Computed values

Within r2SCAN+rVV10, a top Zr atom (originally bonded to 6 F) carrying 3 NMe2 (the surface has 3 F fewer) on amorphous ZrF$_4$ (surface unit cell of 1.39 nm²) (remark: a state may be metastable; one site of one small amorphous model) is found to have a q$_{Bader}$(Zr) of 2.52 e, a Σq_Bader over the ligands of -1.44 e, an outward shift of the Zr atom of 0.76 Å, a smallest bond length linking the zirconium atom to the surface of 2.16 Å and a remaining back-bond count of the Zr atom to the surface of 3.

A top Zr atom (originally bonded to 6 F; already out on the surface, 6.4 Å from its lattice site) carrying 2 py (py = pyridine) on fluorinated ($\bar{1}$11) facet of m-ZrO$_2$ carrying 18.0 F per square nanometre (on a reconstructed surface, cell area 1.33 nm²) was studied in r2SCAN+rVV10 (remark: crowded by its periodic images; includes a rearrangement of the surface; the surface has many rebuilt forms, and lower ones may exist; the surface is metastable, as it has a lower form), where its q$_{Bader}$(Zr) equals 2.79 e, its Σq_Bader over the ligands equals 0.32 e, its outward shift of the Zr atom equals -0.08 Å, its smallest bond length linking the zirconium atom to the surface equals 2.17 Å and its remaining back-bond count of the Zr atom to the surface equals 3.